According to r2SCAN-D4//ωB97X-D3(BJ), the vapor-phase conversion of HfCl4 and Ga(CH3)3 into Hf(CH3)Cl3 and Ga(CH3)2Cl by exchange of ligands (remark: not checked against measurements) has a ΔH_rxn at 298 K of 33.7 kJ mol⁻¹.
At the r2SCAN-D4//ωB97X-D3(BJ) level, the gas-phase abstraction SiH(N(CH3)2)3 + OH → SiH(N(CH2)(CH3))(N(CH3)2)2 + H2O shows a ΔH_rxn at 298 K of -116.4 kJ mol⁻¹.
At the PBE0-D3(BJ)//ωB97X-D3(BJ) level, the gas-phase addition Mo((CH3)3CN)2Cl2 + H2O → Mo((CH3)3CNH)((CH3)3CN)(OH)Cl2 (remark: not checked against measurements) shows a ΔH_rxn at 298 K of -40.7 kJ mol⁻¹.
At the CCSD(T)//ωB97X-D3(BJ) level, the gas-phase protolysis Al(CH3CH(CH3)O)(CH3)2 + CH3CH2OH → Al(CH3CH2O)(CH3)2 + CH3CH(CH3)OH shows a ΔH_rxn at 298 K of 0.6 kJ mol⁻¹.
At the PW6B95-D3(BJ)//ωB97X-D3(BJ) level, the gas-phase silylation Ru(CH2CHCH2)2(cod) + SiH4 → Ru(CH2CHCH2)(SiH3)(cod) + CH3CHCH2 (cod: 1,5-cyclooctadiene) (remark: not checked against measurements) shows a ΔH_rxn at 298 K of 15.7 kJ mol⁻¹.
According to PW6B95-D3(BJ)//ωB97X-D3(BJ), the gas-phase ligand exchange PtH(CH3)2Cp + AlH3 → PtH2(CH3)Cp + AlH2(CH3) (remark: not checked against measurements) has a ΔH_rxn at 298 K of -64.1 kJ mol⁻¹.
At the PBE0-D3(BJ)//ωB97X-D3(BJ) level, the vapor-phase conversion of RuOF4 and Al(C2H5)3 into RuO(C2H5)F3 and Al(C2H5)2F by exchange of ligands (remark: not checked against measurements) shows a ΔH_rxn at 298 K of -260.6 kJ mol⁻¹.
At the ωB97M-V//PBE0-D3(BJ) level, the gas-phase reaction CH2CCHCHCHCCH → CH2CCCHCHCCH + H (remark: not checked against measurements) shows an enthalpy of reaction at 298 K of 359.4 kJ mol⁻¹.
At the ωB97M-V//ωB97X-D3(BJ) level, the gas-phase oxidative addition Rh(EtCp)(CO) + CH3CH2I → Rh(C2H5)(EtCp)I(CO) (remark: this method missed its lab check on transition metals' reaction enthalpies) shows a ΔH_rxn at 298 K of -196.2 kJ mol⁻¹, a Gibbs free energy of the products relative to the reactants at 100 °C and 1 bar of -122.9 kJ mol⁻¹, a Gibbs free energy of the products relative to the reactants at 200 °C and 1 bar of -102.7 kJ mol⁻¹, a Gibbs free energy of the products relative to the reactants at 300 °C and 1 bar of -82.5 kJ mol⁻¹ and a Gibbs free energy of the products relative to the reactants at 400 °C and 1 bar of -62.4 kJ mol⁻¹.
According to ωB97M-V//ωB97X-D3(BJ), the gas-phase reaction Si(CH3)3(N(CH3)2) + CH3CH2OH → Si(CH3)3(OCH2CH3) + HN(CH3)2 has a ΔH_rxn at 298 K of -50.7 kJ mol⁻¹, a Gibbs free energy of the products relative to the reactants at 100 °C and 1 bar of -50.7 kJ mol⁻¹, a Gibbs free energy of the products relative to the reactants at 200 °C and 1 bar of -50.3 kJ mol⁻¹, a Gibbs free energy of the products relative to the reactants at 300 °C and 1 bar of -49.8 kJ mol⁻¹ and a Gibbs free energy of the products relative to the reactants at 400 °C and 1 bar of -49.1 kJ mol⁻¹.
According to PBE0-D3(BJ)//ωB97X-D3(BJ), the formation of SiBr3SiBrF2 from SiBr4 and SiF2 via gas-phase insertion has a ΔH_rxn at 298 K of -156.0 kJ mol⁻¹.
According to ωB97M-V//ωB97X-D3(BJ), the formation of Co(SiCl3)Cl from CoCl2 and SiCl2 via gas-phase insertion (remark: this method missed its lab check on transition metals' reaction enthalpies; a ground state's spin is unsure) has a ΔH_rxn at 298 K of -86.9 kJ mol⁻¹, a Gibbs free energy of the products relative to the reactants at 100 °C and 1 bar of -29.5 kJ mol⁻¹, a Gibbs free energy of the products relative to the reactants at 200 °C and 1 bar of -13.4 kJ mol⁻¹, a Gibbs free energy of the products relative to the reactants at 300 °C and 1 bar of 2.6 kJ mol⁻¹ and a Gibbs free energy of the products relative to the reactants at 400 °C and 1 bar of 18.5 kJ mol⁻¹.
According to PBE0-D3(BJ)//ωB97X-D3(BJ), the reaction of SiHI2OCH3 with CH3OH to form SiI2(OCH3)2 and H2 in the gas phase has a ΔH_rxn at 298 K of -97.6 kJ mol⁻¹.
At the ωB97M-V//ωB97X-D3(BJ) level, the reaction of SiCl(CH3)3 with HBr to form SiBrCl(CH3)2 and CH4 in the gas phase shows a ΔH_rxn at 298 K of -93.8 kJ mol⁻¹, a Gibbs free energy of the products relative to the reactants at 100 °C and 1 bar of -94.5 kJ mol⁻¹, a Gibbs free energy of the products relative to the reactants at 200 °C and 1 bar of -94.4 kJ mol⁻¹, a Gibbs free energy of the products relative to the reactants at 300 °C and 1 bar of -94.1 kJ mol⁻¹ and a Gibbs free energy of the products relative to the reactants at 400 °C and 1 bar of -93.7 kJ mol⁻¹.
At the PW6B95-D3(BJ)//ωB97X-D3(BJ) level, the formation of SiH2ClSiHI2 from SiH2I2 and SiHCl via gas-phase insertion shows a ΔH_rxn at 298 K of -196.1 kJ mol⁻¹.
According to CCSD(T)//ωB97X-D3(BJ), the vapor-phase conversion of Ti(CH3)Cl3 and SiH2I2 into TiCl3I and SiH2ICH3 by exchange of ligands (remark: not checked against measurements) has a ΔH_rxn at 298 K of -80.8 kJ mol⁻¹.
At the PW6B95-D3(BJ)//ωB97X-D3(BJ) level, the gas-phase abstraction Cu(acac)2 + NH2 → Cu(CH3C(O)CHC(CH2)O)(acac) + NH3 (acac: acetylacetonate) (remark: the same calculation in ωB97M-V missed its lab check on transition metals' reaction enthalpies) shows a ΔH_rxn at 298 K of -56.2 kJ mol⁻¹.
At the r2SCAN-D4//ωB97X-D3(BJ) level, the gas-phase silylation reaction Ta(N(CH3)2)5 + SiH2Cl2 → Ta(N(CH3)2)4(SiHCl2) + HN(CH3)2 (remark: not checked against measurements) shows a ΔH_rxn at 298 K of 45.3 kJ mol⁻¹.
At the PBE0-D3(BJ)//ωB97X-D3(BJ) level, the reaction of MoCl2I2 with HI to form MoClI3 and HCl in the gas phase (remark: the same calculation in ωB97M-V missed its lab check on transition metals' reaction enthalpies) shows a ΔH_rxn at 298 K of -10.8 kJ mol⁻¹.
At the ωB97M-V//ωB97X-D3(BJ) level, the gas-phase ligand exchange Ga(CH3)3 + Al(N(CH3)2)3 → Ga(N(CH3)2)(CH3)2 + Al(N(CH3)2)2(CH3) (remark: not checked against measurements) shows a ΔH_rxn at 298 K of 13.6 kJ mol⁻¹, a Gibbs free energy of the products relative to the reactants at 100 °C and 1 bar of 8.4 kJ mol⁻¹, a Gibbs free energy of the products relative to the reactants at 200 °C and 1 bar of 6.7 kJ mol⁻¹, a Gibbs free energy of the products relative to the reactants at 300 °C and 1 bar of 4.9 kJ mol⁻¹ and a Gibbs free energy of the products relative to the reactants at 400 °C and 1 bar of 3.1 kJ mol⁻¹.
At the PW6B95-D3(BJ)//ωB97X-D3(BJ) level, the vapor-phase conversion of MoHF5 and BH3 into MoH2F4 and BH2F by exchange of ligands (remark: not checked against measurements; a species has a lower, rearranged form) shows a ΔH_rxn at 298 K of -99.9 kJ mol⁻¹.
At the PBE0-D3(BJ) level, the gas-phase reaction cyclo[CH2CH2CHCHCHCHCHCH] → cyclo[CH2CHCHCHCHCHCHCH] + H shows an enthalpy of reaction at 298 K of 220.7 kJ mol⁻¹ and an entropy change on reaction at a temperature of 298 K and a pressure of 1 bar of 116 J/(mol K).
At the ωB97M-V//ωB97X-D3(BJ) level, the gas-phase reaction of Nb(N(CH3)2)5 with CH3 to form Nb(CH3NCH2)(N(CH3)2)4 and CH4 (remark: this method missed its lab check on transition metals' reaction enthalpies) shows a ΔH_rxn at 298 K of -129.3 kJ mol⁻¹, a Gibbs free energy of the products relative to the reactants at 100 °C and 1 bar of -137.2 kJ mol⁻¹, a Gibbs free energy of the products relative to the reactants at 200 °C and 1 bar of -138.1 kJ mol⁻¹, a Gibbs free energy of the products relative to the reactants at 300 °C and 1 bar of -138.6 kJ mol⁻¹ and a Gibbs free energy of the products relative to the reactants at 400 °C and 1 bar of -138.9 kJ mol⁻¹.
According to PW6B95-D3(BJ)//ωB97X-D3(BJ), the gas-phase oxidative addition Ru(tmm)(CO)2 + H2S → RuH(tmm)(SH)(CO)2 (tmm: trimethylenemethane) (remark: the same calculation in ωB97M-V missed its lab check on transition metals' reaction enthalpies; a species has a lower, rearranged form; a species is a high-lying triplet, not what would really form) has a ΔH_rxn at 298 K of 84.5 kJ mol⁻¹.